Computed values

Within LAK on r2SCAN geometries, a low-density a-InGaZnO4 model with ρ = 5.24 g·cm⁻³ (without defects) (remark: such values missed their lab check; a learned potential made the glass) is found to have a mean size of the quadrupole coupling C_Q of ⁶⁷Zn (highest of 8 quenched samples) of 30.0 MHz, a scatter (1σ) of the mean size of the quadrupole coupling C_Q of ⁶⁷Zn (over 8 quenched samples) of 2.2 MHz, a mean size of the quadrupole coupling C_Q of ⁷¹Ga (mean over 8 quenched samples) of 15.9 MHz, a mean size of the quadrupole coupling C_Q of ⁷¹Ga (lowest of 8 quenched samples) of 13.9 MHz, a mean size of the quadrupole coupling C_Q of ⁷¹Ga (highest of 8 quenched samples) of 17.5 MHz and a scatter (1σ) of the mean size of the quadrupole coupling C_Q of ⁷¹Ga (over 8 quenched samples) of 1.1 MHz.
Ni in an interstitial position in c-boron nitride (under the most favourable growth conditions for the dopant, Δμ_Ni = 0 eV relative to the elemental phase) was studied in r2SCAN with HSE06 band edges (remark: a lower state may be missing; not checked against measurements), where its ΔE_f(q = +1) with the Fermi energy at the VBM equals 10.43 eV, its ΔE_f(q = 0) with the Fermi energy at the VBM equals 12.45 eV, its ΔE_f(q = -1) with the Fermi energy at the VBM equals 18.47 eV, its ΔE_f(q = -2) with the Fermi energy at the VBM equals 23.73 eV and its formation energy (E_F = E_g/2) equals 12.45 eV.
gaseous TiHF (name: fluorohydridotitanium) was studied in binary-encounter-Bethe (BEB) theory on Hartree-Fock orbitals with an ωB97M-V threshold (remark: not checked against measurements; Hartree-Fock's electronic state may differ from DFT's), where its total ionisation cross section σ_ion for 8 eV electrons equals 0.0134 Å², its total ionisation cross section σ_ion for 10 eV electrons equals 0.197 Å², its total ionisation cross section σ_ion for 12 eV electrons equals 0.490 Å², its total ionisation cross section σ_ion for 15 eV electrons equals 1.11 Å², its total ionisation cross section σ_ion for 20 eV electrons equals 2.16 Å² and its total ionisation cross section σ_ion for 30 eV electrons equals 3.61 Å².
Within DFT-r2SCAN, V_Au–V_Al complex in AlAu in P2_1/m, #11 (β = 92°) (remark: this method missed its lab check on diffusion in compounds) is found to have an effective defect formation energy in the stoichiometric compound at 300 °C of 1.35 eV.
Within harmonic transition-state theory on optB88-vdW//rev-vdW-DF2, the reaction SiH3SiH2SiH2* → SiH2SiH2* + SiH3* on Si/Ti-terminated C54-TiSi2(131) (axes a < b < c) (remark: the same calculation in rev-vdW-DF2 missed its lab check on barriers; the path may not begin at the reactant's pose) is found to have a log10 of the reverse rate constant in s⁻¹ at 300 °C, per site at unit coverages of 3.8.
Within ωB97M-V/SMD//B3LYP-D4, the second intermediate in the aqueous cleavage of the Si-Si bond of Si(SiH3)F2-SiH3 (a cluster model of silicon) by HF (6 further explicit waters, etchant at 1 mol/L, associative path; at this point: with the bond broken and a new group on the center) is found to have a WBI(Si–Si_leaving) of 0.07, a partial charge on the central Si from IAO population analysis of 1.64 e and a q_IAO(leaving Si) of -0.27 e.
An In atom (bonded to 6 O; to 5 O without the defect; 3.97 Å from the defect) at interstitial H (charge -1; as a hydroxyl; nearest metals In at 2.4 Å, In at 2.5 Å, In at 2.6 Å, In at 2.7 Å and In at 2.9 Å) in amorphous mixed oxide of indium, gallium and zinc in the atomic proportions 10:1:1 was studied in LAK on r2SCAN geometries (remark: such values missed their lab check, which had only other elements; a learned potential made the glass; the structure isn't a minimum in HSE06; it may ionize in a larger cell; metals trap two of the electrons, and in HSE06 such forms are almost never as stable as charge +1; includes a lasting rearrangement of the glass), where its ¹¹⁵In nuclear quadrupole coupling constant (C_Q) equals 125 MHz.
the decomposition SiF3I* → SiF3* + I* over MnP-structured RhSi (011), Si termination, axes b < a < c was studied in RPBE//rev-vdW-DF2, where its transition-state energy relative to the gas-phase reactant equals 1.01 eV.